Computed values

* LaYPdCu (F-43m): r2SCAN position of the reflectivity dip 460 nm, R_min at the reflectivity dip 35 %
* HfMoP (P-62m): r2SCAN position of the reflectivity dip 420 nm, R_min at the reflectivity dip 48 %
* Ba2AuZnSn2 (P-6m2): r2SCAN position of the reflectivity dip 450 nm, R_min at the reflectivity dip 27 %
* ordered Ta0.5Nb0.5C (R-3m): r2SCAN position of the reflectivity dip 430 nm, R_min at the reflectivity dip 30 %
* Cu2PdSiS4 (I-42m): r2SCAN position of the reflectivity dip 610 nm, R_min at the reflectivity dip 5 %
* Hf6Ru5Ir (Immm): r2SCAN position of the reflectivity dip 450 nm, R_min at the reflectivity dip 44 %
* Ag3Ga2Al (Pmmn): r2SCAN position of the reflectivity dip 570 nm, R_min at the reflectivity dip 73 %
* Ni5Si3 (Cmmm): r2SCAN position of the reflectivity dip 750 nm, R_min at the reflectivity dip 47 %
* Ta5Ir4Au (P4/mmm): r2SCAN position of the reflectivity dip 680 nm, R_min at the reflectivity dip 40 %
* Sc2RuGe2 (P4/mbm): r2SCAN position of the reflectivity dip 560 nm, R_min at the reflectivity dip 44 %
* InCr2S4 (Fd-3m): r2SCAN position of the reflectivity dip 420 nm, R_min at the reflectivity dip 23 %
* anti-Th3P4-type La4Sb3: r2SCAN+rVV10 position of the reflectivity dip 610 nm, R_min at the reflectivity dip 27 %
* Ba2NiIrSi2 (P-4m2): r2SCAN+rVV10 position of the reflectivity dip 450 nm, R_min at the reflectivity dip 32 %
* Ba5La3Se8 (R-3m): r2SCAN+rVV10 position of the reflectivity dip 620 nm, R_min at the reflectivity dip 6 %
* V2MoSn (P4/mmm): r2SCAN position of the reflectivity dip 460 nm, R_min at the reflectivity dip 54 %
* Mg5In6 (P-1): r2SCAN position of the reflectivity dip 630 nm, R_min at the reflectivity dip 71 %
* ErCuSn (P63/mmc): r2SCAN position of the reflectivity dip 440 nm, R_min at the reflectivity dip 34 %
* Sr2RhZn (Amm2): r2SCAN position of the reflectivity dip 460 nm, R_min at the reflectivity dip 49 %
* Sc2TiIr3 (P4/mmm): r2SCAN position of the reflectivity dip 480 nm, R_min at the reflectivity dip 45 %
* Zr4Ru5Sn (P4/mmm): r2SCAN position of the reflectivity dip 570 nm, R_min at the reflectivity dip 48 %
* Cu2Zn6Al (C2/m): r2SCAN position of the reflectivity dip 530 nm, R_min at the reflectivity dip 66 %
* ordered Hf0.25Zr0.75Zn (P4/mmm): r2SCAN position of the reflectivity dip 410 nm, R_min at the reflectivity dip 49 %
* Th2Tl (I4/mcm): r2SCAN position of the reflectivity dip 720 nm, R_min at the reflectivity dip 65 %
* HfZrRh2Cu2In2 (P-4m2): r2SCAN position of the reflectivity dip 620 nm, R_min at the reflectivity dip 35 %
* Y2Mn2C3 (C2/m): r2SCAN position of the reflectivity dip 530 nm, R_min at the reflectivity dip 40 %
* La2Pd4AgSn3 (P-4m2): r2SCAN position of the reflectivity dip 440 nm, R_min at the reflectivity dip 35 %
* Sr3AgAl4 (Pmmn): r2SCAN position of the reflectivity dip 430 nm, R_min at the reflectivity dip 48 %
* HfNiRh2 (P4/mmm): r2SCAN position of the reflectivity dip 650 nm, R_min at the reflectivity dip 44 %
* BaSr2Pd9 (R-3m): r2SCAN position of the reflectivity dip 690 nm, R_min at the reflectivity dip 52 %
* CuIn2Te4 (C2/m): r2SCAN+rVV10 position of the reflectivity dip 740 nm, R_min at the reflectivity dip 33 %
* ZnAlSn2As4 (I-42m): r2SCAN+rVV10 position of the reflectivity dip 740 nm, R_min at the reflectivity dip 16 %
* CaCu4Al2 (I4/mmm): r2SCAN position of the reflectivity dip 530 nm, R_min at the reflectivity dip 49 %